DFT results

1. Mg2KRbSb2 (space group P4mm): PET-OMat-S (machine-learned potential) lowest optical phonon frequency at Γ (imaginary shown as negative) 65.06 cm^-1
2. MoLiCs2F6 (space group Fm-3m): LDA magnetization M 0.30 μB/atom
3. Al2In2CaBaTe8 (space group P422), (001) biaxial strain, ε = -3%: rev-vdW-DF2 calculated Eg^dir 0.878 eV
4. IrKCs2H6 (space group Fm-3m): LDA calculated bandgap energy 2.64 eV
5. Mg2SrF6 (space group P-31m): vdW-DF3-opt2 E_f -3.81 eV/atom
6. Ir3Rh3V2 (space group P-6m2): r2SCAN+SOC atomic volume 13.6 Å^3/atom
7. MoTiV2Si4 (space group Pmm2): PBEsol atomic volume 13.7 Å^3/atom
8. In2CoSc3 (space group P4/mmm): BEEF-vdW (remark: without LO-TO splitting) highest Γ-point phonon frequency 259 cm^-1
9. L11 CuPt, under 6 GPa pressure: MEAM (force field) (remark: without LO-TO splitting) highest Γ-point phonon frequency 190 cm^-1
10. In3Sc2YS6 (space group C2/m): LDA (remark: doubtful: it includes the strain energy of another functional's geometry) E_f -1.43 eV/atom
11. GaIn2As3 (space group I-4m2): HSE06 calculated Eg^dir 0.500 eV
12. Y6InAgZn4 (space group I4/mmm): PBEsol (remark: without LO-TO splitting) highest Γ-point phonon frequency 175 cm^-1